PdPt5 (space group Cmmm) by r2SCAN => Bader volume averaged over Pd sites 14.0 Å^3, Bader volume averaged over Pt sites 15.7 Å^3